First-principles data

| formula | system | functional | remark | result |
|---|---|---|---|---|
| Ge_Ni in NiSi(111) (Ni/Si-terminated, site depth 4.0 Å) | unit cell with b < a < c | rev-vdW-DF2 | this method missed its lab check on pure metals | substitution energy (Ge taken from solid Ge, Ni returned to ferromagnetic solid Ni) 2.95 eV |
| hexagonal MoSi2(10-11) surface (Si-terminated) containing one Cl-on-Mo point defect at a depth of 1.7 Å | Cl does not stay on-site when relaxed | RPBE on rescaled rev-vdW-DF2 geometries | the same calculation in rev-vdW-DF2 missed its lab check on pure metals; a host atom moved far off its site; metastable, as a structure with a displaced host atom lies lower | substitution energy (Cl taken from gaseous HCl minus ½ H2, Mo returned to solid Mo) 2.32 eV |
| Si in place of one Sc atom 4.9 Å below the Al/Sc-terminated Al3Sc(111) surface | - | r2SCAN+rVV10 on rescaled rev-vdW-DF2 geometries | the same calculation in rev-vdW-DF2 missed its lab check on pure metals | substitution energy (Si taken from solid Si, Sc returned to solid Sc) 3.49 eV |
| O in place of one Si atom 5.4 Å below the Si-terminated C49-TiSi2(021) surface | axes a < c < b | BEEF-vdW on rescaled rev-vdW-DF2 geometries | the same calculation in rev-vdW-DF2 missed its lab check on pure metals; the real surface would probably be partly covered by its own adatoms | substitution energy (O taken from gaseous H2O minus H2, Si returned to solid Si) 1.72 eV |
| S in place of one Al atom 4.4 Å below the Al/Ir-terminated IrAl(110) surface | - | rev-vdW-DF2 | this method missed its lab check on pure metals | substitution energy (S taken from gaseous H2S minus H2, Al returned to solid Al) 4.07 eV |
| Ag substituting for one Mo atom 0.7 Å beneath the stepped Mo(321) surface | - | RPBE on rescaled rev-vdW-DF2 geometries | the same calculation in rev-vdW-DF2 missed its lab check on pure metals | substitution energy (Ag taken from solid Ag, Mo returned to solid Mo) 0.42 eV; segregation energy (from the like site 4.0 Å deep, negative if this site is favored) -1.50 eV |
| one Ge dopant at a first-layer Cu lattice site of the Cu(100) slab | - | rev-vdW-DF2 | this method missed its lab check on pure metals | substitution energy (Ge taken from solid Ge, Cu returned to solid Cu) -0.59 eV; segregation energy (from the like site 5.4 Å deep, negative if this site is favored) -0.58 eV |
| Hf substituting for one Ru atom 0.8 Å beneath the stepped Ru(10-15) surface | - | BEEF-vdW on rescaled rev-vdW-DF2 geometries | the same calculation in rev-vdW-DF2 missed its lab check on pure metals | substitution energy (Hf taken from solid Hf, Ru returned to solid Ru) -1.68 eV; segregation energy (from the like site 3.9 Å deep, negative if this site is favored) -0.73 eV |
| Si in place of one Co atom in the top plane of the Co/Si-terminated CoSi2(110) surface | - | r2SCAN+rVV10 on rescaled rev-vdW-DF2 geometries | the same calculation in rev-vdW-DF2 missed its lab check on pure metals | substitution energy (Si taken from solid Si, Co returned to ferromagnetic solid Co) 0.43 eV; segregation energy (from the like site 3.8 Å deep, negative if this site is favored) -1.43 eV |
| substitutional O at the Ti site 1.3 Å below the Al-terminated γ-TiAl(110) surface | hkl relative to the 4-atom cell axes, relaxed O position is off-site | BEEF-vdW on rescaled rev-vdW-DF2 geometries | the same calculation in rev-vdW-DF2 missed its lab check on pure metals | substitution energy (O taken from gaseous H2O minus H2, Ti returned to solid Ti) -0.33 eV; segregation energy (from the like site 4.2 Å deep, negative if this site is favored) -0.73 eV |
| Al substituting for one Si atom at a depth of 4.4 Å in Si-terminated tetragonal WSi2(112) | - | rev-vdW-DF2 | this method missed its lab check on pure metals | substitution energy (Al taken from solid Al, Si returned to solid Si) 0.17 eV |
| one Sb atom filling a single Ti vacancy 4.0 Å beneath the Al-terminated (110) facet of Al3Ti | Sb does not stay on-site when relaxed | rev-vdW-DF2 | this method missed its lab check on pure metals | substitution energy (Sb taken from gaseous SbH3 minus 3/2 H2, Ti returned to solid Ti) 0.82 eV |
| substitutional Ni at the Ru site 0.2 Å below the Ru/Si-terminated (110) surface of CsCl-type RuSi | - | RPBE on rescaled rev-vdW-DF2 geometries | the same calculation in rev-vdW-DF2 missed its lab check on pure metals | substitution energy (Ni taken from ferromagnetic solid Ni, Ru returned to solid Ru) 0.34 eV; segregation energy (from the like site 4.2 Å deep, negative if this site is favored) -0.68 eV |
| Zn in place of one Al atom 4.1 Å below the Al/Co-terminated CoAl(110) surface | - | RPBE on rescaled rev-vdW-DF2 geometries | the same calculation in rev-vdW-DF2 missed its lab check on pure metals | substitution energy (Zn taken from solid Zn, Al returned to solid Al) 1.21 eV |
| one Ru atom filling a single Cu vacancy 3.5 Å beneath the Al-terminated (001) facet of CuAl2 (θ) | - | BEEF-vdW on rescaled rev-vdW-DF2 geometries | the same calculation in rev-vdW-DF2 missed its lab check on pure metals | substitution energy (Ru taken from solid Ru, Cu returned to solid Cu) -1.04 eV |
| one Mo dopant at a first-layer Ir lattice site of the Ir(111) slab | - | r2SCAN+rVV10 on rescaled rev-vdW-DF2 geometries | the same calculation in rev-vdW-DF2 missed its lab check on pure metals | substitution energy (Mo taken from solid Mo, Ir returned to solid Ir) -0.89 eV; segregation energy (from the like site 4.4 Å deep, negative if this site is favored) 0.43 eV |